DFT results

| compound | space group | case | functional | remark | isotropic ¹⁷⁷Hf hyperfine coupling a [MHz] | axial ¹⁷⁷Hf hyperfine coupling b (A∥ = a + 2b) [MHz] |
|---|---|---|---|---|---|---|
| monoclinic HfO2 | P21/c | vacancy of O next to a vacancy of O, charge -1, spin 1/2, on the O site with 4 Hf at a mean 2.20 Å and the O site with 4 Hf at a mean 2.20 Å, about Ci symmetry, nucleus: Hf with 6 O at 2.05 to 2.26 Å, 3.42 Å from the atom with the most spin, mean of 2 alike | DD-PBE0 on HSE06 geometries | hardly checked against measurements for such a metal; the orbital term is left out, and may be large; the isotropic part lacks core polarization | 4.43 | 1.31 |